Computed values

When YbBrCl2 in #12 is calculated with r2SCAN+rVV10, the ΔHf is -2.22 eV/atom. We ran DFT-r2SCAN on CaZn4Ga3 in #123 and found that its ΔHf is -0.25 eV/atom.